DFT results

* Al(111) at a terrace loading of 0.9 I/nm², etch step *AlI2 + *I → AlI3(g) (the Al is an adatom, and takes I from the terrace), 1.10 nm² supercell: transition-state theory on r²SCAN+rVV10 (remark: not checked against measurements; a higher saddle may lie on the way; the products lie above the transition state) log10 of the rate constant of crossing the barrier in s⁻¹ (25 °C) 11.7, log10 of the rate constant of crossing the barrier in s⁻¹ (250 °C) 11.9, log10 of the rate constant of crossing the barrier in s⁻¹ (600 °C) 12.1
* otherwise H-terminated Ge(110), reaction Cl* + H* → HCl(g) (recombinative desorption) at two bonded surface atoms (Ge-Cl and Ge-H), 1.36 nm² supercell: transition-state theory on HSE06-D3(BJ)//r²SCAN+rVV10 with a CCSD(T) cluster correction (remark: r2SCAN+rVV10 missed its lab check on barriers; the products lie above the transition state) log10 of the rate constant of crossing the barrier in s⁻¹ (300 °C) -5.6, log10 of the rate constant of crossing the barrier in s⁻¹ (400 °C) -2.8, log10 of the rate constant of crossing the barrier in s⁻¹ (500 °C) -0.7
* pristine Rh(111) surface, reaction RuCp2 → Ru(C5H5)* + C5H5* (dissociative adsorption), 0.99 nm² supercell: transition-state theory on rev-vdW-DF2//r²SCAN+rVV10 (remark: r2SCAN+rVV10 missed its lab check on barriers; a barrierless path may exist; a higher saddle may lie on the way; a lower path may exist; crowded by its periodic images; its electronic state is in doubt; r2SCAN+rVV10's magnetism here may be an artefact; the saddle covers only a later part of the step; the saddle may be that of another motion) log10 of the rate constant of crossing the barrier in s⁻¹ (from the start of the path, 100 °C) 11.6, log10 of the rate constant of crossing the barrier in s⁻¹ (from the start of the path, 200 °C) 11.9, log10 of the rate constant of crossing the barrier in s⁻¹ (from the start of the path, 300 °C) 12.0, log10 of the rate constant of crossing the barrier in s⁻¹ (from the start of the path, 400 °C) 12.2
* strained Si(001)-2x1:H (−3.0% in-plane, negative for compression), reaction Sn (second layer) + Si (top layer) → Sn (top layer) + Si (second layer) (direct exchange between the top two layers; the two bonded atoms swap places directly, with no adatom or vacancy to help), 2.22 nm² supercell: transition-state theory on rev-vdW-DF2//r²SCAN+rVV10 (remark: not checked against measurements) log10 of the rate constant of crossing the barrier in s⁻¹ (400 °C) -1.6, log10 of the rate constant of crossing the barrier in s⁻¹ (600 °C) 1.9, log10 of the rate constant of crossing the barrier in s⁻¹ (800 °C) 4.2, log10 of the rate constant of crossing the barrier in s⁻¹ (1000 °C) 5.7
* OH-covered a-SiO₂ with 4.1 OH nm⁻², reaction O-H* + (O)2SiCl2* → (O)3SiCl* + HCl (later ligand exchange; following O-H* + SiCl4 → O-SiCl3* + HCl and then O-H* + O-SiCl3* → (O)2SiCl2* + HCl; the grafted Si is bonded to two O of the surface), 1.45 nm² supercell: transition-state theory on rev-vdW-DF2//r²SCAN+rVV10 (remark: r2SCAN+rVV10 missed its lab check on barriers; a higher saddle may lie on the way; may be largely strain; one patch of a glass that a learned potential made) log10 of the rate constant of crossing the barrier in s⁻¹ (100 °C) -12.1, log10 of the rate constant of crossing the barrier in s⁻¹ (200 °C) -7.0, log10 of the rate constant of crossing the barrier in s⁻¹ (300 °C) -3.7, log10 of the rate constant of crossing the barrier in s⁻¹ (400 °C) -1.3
* H/Si(001)-(2×1), reaction H* + H* → H2(g) (recombinative desorption) at neighbouring atoms of two dimers in one row (Ge-H and Ge-H), 2.36 nm² supercell: transition-state theory on r²SCAN+rVV10 (remark: this method missed its lab check on barriers) log10 of the rate constant of crossing the barrier in s⁻¹ (400 °C) 1.7, log10 of the rate constant of crossing the barrier in s⁻¹ (600 °C) 4.6, log10 of the rate constant of crossing the barrier in s⁻¹ (800 °C) 6.4, log10 of the rate constant of crossing the barrier in s⁻¹ (1000 °C) 7.7
* otherwise saturated Cl/Si(001)-(2×1) surface, reaction BCl3(g) → BCl2* + Cl* (dissociative adsorption) at the two atoms of one dimer (bare Si and bare Si), cell area 2.36 nm²: transition-state theory on HSE06-D3(BJ)//r²SCAN+rVV10 (remark: r2SCAN+rVV10 missed its lab check on barriers; a barrierless path may exist) log10 of the rate constant of crossing the barrier in s⁻¹ (from the adsorbed state, 800 °C) 11.6, log10 of the rate constant of crossing the barrier in s⁻¹ (from the adsorbed state, 1000 °C) 11.7
* (110)-oriented rutile TiO₂ with a bare surface, etch step *OH + *OH → *O + H2O(g) (H2O forming from OH and a neighbouring OH; once the site has reacted with 2 HBr), 1.15 nm² supercell: transition-state theory on rev-vdW-DF2//r²SCAN+rVV10 (remark: not checked against measurements; sensitive to the slab's thickness; the initial surface may have a lower form; the products lie above the transition state) log10 of the rate constant of crossing the barrier in s⁻¹ (25 °C) -7.4, log10 of the rate constant of crossing the barrier in s⁻¹ (250 °C) 1.4, log10 of the rate constant of crossing the barrier in s⁻¹ (600 °C) 6.0